[r²SCAN] BaSr5Pt3 [P2/m]: Vzz at the Ba nucleus = -4.31 ×10²¹ V/m², Ba quadrupolar asymmetry parameter ηQ = 0.98, modulus of the barium nuclear quadrupole coupling e²Qq/h = 24.6 MHz, frequency of the uppermost Ba NQR line = 14.1 MHz